Computed values

In<sub>4</sub>HgTe<sub>3</sub> in P2/c, #13
functional: PET-OMAD-S (machine-learned potential)
bulk modulus: 41 GPa

FeSi in Pm-3m, #221, Sb substitutional on Si (Sb<sub>Si</sub>), 1 in 16
functional: r²SCAN
lattice constant a: 2.756 Å
mean distance from the doped site to its 8 nearest neighbours: 2.449 Å
change in volume per atom: 3.208 %

ordered InP<sub>0.125</sub>As<sub>0.875</sub> in Cm, #8, Sb substitutional on As (Sb<sub>As</sub>) (site 4 of 7), 1 in 21
functional: r²SCAN
substitution energy: 0.5 eV

AgRh<sub>5</sub>Se<sub>8</sub> in I-4m2, #119, neutral Rh-site vacancy (V<sub>Rh</sub>) (4-fold site), 28-atom cell, from the pure elements
functional: HSE
remark: doubtful: it includes the strain energy of another functional's geometry
formation energy: 0.8 eV

K2LiGaAs2 in Cmce
functional: PBEsol+D3
remark: doubtful: it includes the strain energy of another functional's geometry
formation energy: -0.6 eV per atom

MgCdAgInS<sub>4</sub> in Cm, #8
functional: r²SCAN
remark: doubtful
hole mass (harmonic mean over directions): 0.582 m_e

B2 RuAl in Pm-3m, Zr substituting for Al, 1 in 16
functional: LAK
density of states within about 0.4 eV of the Fermi level: 0.719 states/eV per atom

HfS<sub>2</sub>, Ti substitutional on Hf (Ti<sub>Hf</sub>) in a sheet, 6.25% Ti
functional: GGA-PBEsol
ionization potential: 6.3 eV

AgZn<sub>2</sub>AlS<sub>4</sub> in I-42m, #121, Cd substitutional on Zn (Cd<sub>Zn</sub>), 1 in 8
functional: MACE-MPA-0+D3(BJ) (machine-learned potential)
substitution energy: 0.4 eV

SrGeF in R-3m, #166
functional: GGA-PBEsol
elastic constant C13: 33.93 GPa
elastic constant C33: 95.45 GPa
elastic constant C44: 40.39 GPa
Poisson's ratio (Hill average): 0.247
longitudinal speed of sound in a polycrystal: 4.723 km/s
transverse speed of sound in a polycrystal: 2.738 km/s

ordered AlP<sub>0.2</sub>As<sub>0.2</sub>Sb<sub>0.6</sub> in Imm2, #44
functional: HSE12
theoretical band gap: 1.8 eV

BaNi<sub>2</sub>SnSb(100) in P4/nmm, #129, 4.5 Å film
functional: BEEF-vdW
remark: doubtful: it includes the strain energy of another functional's geometry
surface energy: 0.6 J/m²

Sn4Hg2Se2STe3 in Pm
functional: GW (G₀W₀@r2SCAN)
median energy of the optical transitions: 2.538 eV

Ba<sub>2</sub>NiPtO<sub>6</sub> in P3m1, #156
functional: LMBJ
remark: doubtful
hole mass (harmonic mean over directions): 2.703 m_e

KNaLaNbO5 in P4/nmm, (100) surface, 5.8 Å film
functional: GGA-PBEsol
electron affinity: 2.1 eV

Hf3Si in Pm-3n, Zr substituting for Hf, 1 in 24
functional: r²SCAN
lattice constant a: 5.375 Å
mean distance from the doped site to its 14 nearest neighbours: 3.133 Å
change in volume per atom: 0.152 %

ordered HfMo<sub>0.5</sub>W<sub>0.5</sub>O<sub>5</sub> in Pm, #6
functional: r²SCAN
theoretical band gap: 1.2 eV

YSiGeTaO<sub>8</sub> in I-4m2, #119
functional: GGA-PBEsol
mean electronic relative permittivity: 4.324
long-wavelength refractive index (mean over directions): 2.079
birefringence (extraordinary less ordinary index): 0.137

Ni<sub>7</sub>B<sub>3</sub> in P6<sub>3</sub>mc, #186, neutral interstitial C atom (C<sub>i</sub>), 40-atom cell
functional: r²SCAN
largest shift of a host atom: 0.082 Å

LiSc<sub>2</sub>RuO<sub>6</sub> in P2<sub>1</sub>/c, #14, Zr substitutional on Sc (Zr<sub>Sc</sub>), 1 in 8
functional: r²SCAN
remark: not the ground state
substitution energy: -0.6 eV

Y<sub>6</sub>Au<sub>5</sub>Sn in Cmmm, #65, neutral Y self-interstitial (Y<sub>i</sub>), 36-atom cell, from the pure elements
functional: MACE-MPA-0 (machine-learned potential)
formation energy: 2.8 eV

Cs<sub>2</sub>PSe<sub>5</sub> in P-1, #2, neutral Se-site vacancy (V<sub>Se</sub>) (site 5 of 5), 32-atom cell, from the pure elements
functional: PET-OMAD-S (machine-learned potential)
formation energy: 0.3 eV

SrMg<sub>2</sub>In<sub>9</sub> in P4/mmm, #123, neutral Sr-on-In antisite (Sr<sub>In</sub>) (site 3 of 4), 24-atom cell
functional: r²SCAN
density of states within about 0.4 eV of the Fermi level: 0.409 states/eV per atom

Bi<sub>3</sub>GaS<sub>3</sub>Te<sub>2</sub>Se in Pm, #6
functional: LAK
remark: doubtful
hole mass (harmonic mean over directions): 0.742 m_e

Al5NP4 in I-4, neutral Al vacancy (next to 4 P), 30-atom cell
functional: GGA-PBEsol
net spin moment of the cell: 3 μB
largest spin moment on one atom: 0.247 μB

MgScPd<sub>5</sub>Pt in I2<sub>1</sub>2<sub>1</sub>2<sub>1</sub>, #24
functional: r²SCAN
formation energy: -0.7 eV per atom

Hf4Ni3P8 in P-4m2, Zr substituting for Hf (10-fold site), 12.5% Zr
functional: rMS-RPBEl
density of states within about 0.4 eV of the Fermi level: 0.392 states/eV per atom

W<sub>3</sub>P<sub>2</sub>N in P-62c, #190
functional: mBEEF
formation energy: 0.1 eV per atom

Ti<sub>2</sub>Cu<sub>3</sub>Al in P6<sub>3</sub>/mmc, #194, neutral Al-on-Ti antisite (Al<sub>Ti</sub>), 36-atom cell, from the pure elements
functional: LDA
remark: doubtful: it includes the strain energy of another functional's geometry
formation energy: -0.3 eV

Ba<sub>7</sub>F<sub>12</sub>Cl<sub>2</sub> in P-6, #174, Se substitutional on Cl (Se<sub>Cl</sub>) (18-fold site), 1 in 4
functional: r²SCAN
lattice constant a: 10.64 Å
lattice constant c: 4.200 Å
mean distance from the doped site to its 18 nearest neighbours: 3.533 Å
change in volume per atom: 0.951 %

PdAu<sub>2</sub>In(100) in I-4m2, #119, 6.2 Å film
functional: GGA-PBEsol
work function: 4.7 eV

Ba<sub>2</sub>MoO<sub>4</sub>(001) in I4/mmm, #139, 6.7 Å film
functional: HSE
density of states within about 0.2 eV of the Fermi level: 0.395 states/eV per atom